compound  space group  case  expt.  functional  remark  result
C6H10S2  P21/c  -  -  LDA  -  orientationally averaged effective hole mass (harmonic average) 1.450 m₀
V2WSi6  C222  -1% uniaxial strain along [001]  -  PBEsol  -  V/N 12.7 Å^3/atom
Ti2CoSb  P21/m  -  -  r2SCAN  -  mass density 6.765 g/cm³; average nearest-neighbor distance 2.439 Å; length of lattice vector a 5.395 Å; lattice constant b 3.649 Å; c-axis length 7.221 Å; conventional unit-cell parameter β 107.3 degrees
ZnSiO3 (zinc metasilicate)  Ibam  -  -  PBEsol  doubtful: a label or description may not fit the structure that was computed  computed energy band gap 3.45 eV
ε-bismuth oxide  -  -3.6% biaxial strain in the (001) plane  unstrained Bi2O3 (β, tetragonal, P-421c): band gap 2.58 eV  r2SCAN  -  computed direct gap E_g,dir 2.317 eV
C18H12Br4  P-1  at 4 GPa  -  r²SCAN+D3(BJ)  -  length of lattice vector a 6.412 Å; lattice constant b 6.937 Å; c-axis length 8.599 Å; mass density 2.589 g/cm³; average nearest-neighbor distance 1.230 Å; shortest C–neighbor distance in the first coordination shell 1.076 Å
PbCdS2  P3m1  at 2 GPa  -  GLLB-SC  -  computed direct gap E_g,dir 3.003 eV
Rb3KZn2Pb2  Pm  -2.25% biaxial strain in the (001) plane, other dimensions held  -  LDA  -  computed direct gap E_g,dir 0.347 eV
C9H11ClN2O  P-1  -  -  r²SCAN+D3(BJ)  doubtful  orientationally averaged effective hole mass (harmonic average) 1.830 m₀
CsInSe3  Cc  -  -  PET-OMAD-S (machine-learned potential)  -  polycrystalline shear modulus in the Voigt-Reuss-Hill approximation 5.50 GPa; Young's modulus (Voigt–Reuss–Hill average) 14.21 GPa; Poisson's ratio ν_H in the Hill approximation 0.292; longitudinal sound velocity v_l (polycrystalline) 2.008 km/s; v_t (polycrystal) 1.089 km/s; θ_D from the mean sound velocity 110.9 K
Sn5S2SeTe2  C2/m  -  -  PET-OMat-S (machine-learned potential)  -  V/N 28.5 Å^3/atom
MgFe6As4  P-6m2  -  -  r2SCAN  doubtful: it includes the strain energy of another functional's geometry  formation energy from the elements 0.05 eV per atom